CCSD(T)//ωB97X-D3(BJ) predicts that the appearance of Br⁺ from gaseous IrClBr3 under electron impact (co-products: IrClBr2 + 2 e⁻) (remark: not checked against measurements; a ground state's spin is unsure) has a thermochemical threshold energy at 0 K of 13.39 eV.